Simulation summary

formula & symmetry & functional & energy relative to the composition-weighted average of Rb2CdCl2Br2 and K2CdCl2Br2 in their I4/mmm forms [meV per atom] \\
\hline
ordered K0.5Rb1.5CdCl2Br2 & Amm2, no. 38 & PBEsol & 0.600 \\